When the etch step (*O)3SiF + HCl(g) → (*O)2SiClF + *OH (HCl breaking the Si-O back bond) on (101)-oriented SiO2 in the alpha-cristobalite phase with 4.9 surface F atoms per nm² (lateral cell size: 1.63 nm²) is calculated with transition-state theory on r2SCAN+rVV10 (remark: this method missed its lab check on barriers), the log₁₀[r(1 Torr, 25 °C)/s⁻¹] for reaction from the gas phase (r per free site) is -19.4, the log₁₀[r(1 Torr, 250 °C)/s⁻¹] for reaction from the gas phase (r per free site) is -10.1, the log₁₀[r(1 Torr, 600 °C)/s⁻¹] for reaction from the gas phase (r per free site) is -5.1, the base-10 logarithm of the first-order rate constant in s⁻¹ for reaction of the adsorbed reactant at 25 °C is -14.4 and the base-10 logarithm of the first-order rate constant in s⁻¹ for reaction of the adsorbed reactant at 250 °C is -3.9. When the reaction SiH3CH3(g) → SiH2CH3* + H* (dissociative adsorption) at the two atoms of one dimer (bare Si and bare Si) on otherwise Cl-passivated Si(001)-2×1 surface (2.36 nm² simulation cell) is calculated with transition-state theory on r2SCAN+rVV10 (remark: this method missed its lab check on barriers), the log10 of the gas-surface reaction rate in s⁻¹ per free site at a reactant gas pressure of 1 Torr and 400 °C is 4.8, the log10 of the gas-surface reaction rate in s⁻¹ per free site at a reactant gas pressure of 1 Torr and 600 °C is 4.1, the log10 of the gas-surface reaction rate in s⁻¹ per free site at a reactant gas pressure of 1 Torr and 800 °C is 3.8, the log10 of the gas-surface reaction rate in s⁻¹ per free site at a reactant gas pressure of 1 Torr and 1000 °C is 3.5, the log₁₀ of the first-order rate constant for reaction from the adsorbed state, in s⁻¹, at 400 °C is 10.5 and the log₁₀ of the first-order rate constant for reaction from the adsorbed state, in s⁻¹, at 600 °C is 11.0. When the etch step (*Ge)2(*SiH)GeH + H2O(g) → (*Ge)2(*SiH)Ge(OH) + H2(g) (H2O replacing H) on Si0.5Ge0.5(100)-(2×1), with one H on each dimer atom (in-plane supercell area: 1.22 nm2) is calculated with transition-state theory on HSE06-D3(BJ)//r2SCAN+rVV10 (remark: r2SCAN+rVV10 missed its lab check on barriers; one random arrangement of the alloy), the log10 of the rate of passing over the activation barrier in s⁻¹ per available site, gas reactant at 1 Torr, 25 °C is -23.5, the log10 of the rate of passing over the activation barrier in s⁻¹ per available site, gas reactant at 1 Torr, 250 °C is -12.4, the log10 of the rate of passing over the activation barrier in s⁻¹ per available site, gas reactant at 1 Torr, 600 °C is -6.3, the log10 of the first-order rate constant in s⁻¹ for reaction of the adsorbed reactant at 25 °C is -17.6 and the log10 of the first-order rate constant in s⁻¹ for reaction of the adsorbed reactant at 250 °C is -5.3. When the reaction Ge2H6(g) + H* → GeH3* + GeH4(g) (exchange with a surface group; the molecule's Ge atom gives one of its own H atoms to the leaving group, and takes the surface's) at a surface Ge atom on H-passivated Ge(001)-(2×1) (2.56 nm² simulation cell) is calculated with transition-state theory on RPBE//r2SCAN+rVV10 (remark: not checked against measurements), the log10 of the gas-surface reaction rate in s⁻¹ per free site at a reactant gas pressure of 1 Torr and 300 °C is -11.3, the log10 of the gas-surface reaction rate in s⁻¹ per free site at a reactant gas pressure of 1 Torr and 400 °C is -9.1 and the log10 of the gas-surface reaction rate in s⁻¹ per free site at a reactant gas pressure of 1 Torr and 500 °C is -7.5.